## Ga2Rh3Fe in P4/mmm
r²SCAN results
formation energy: -0.58 eV/atom

## CoCu4Br6F in Cm
HSE06 results
sizes of the largest moments within atomic spheres (Co): 2.65 μB
sizes of the largest moments within atomic spheres (Cu): 0.34 μB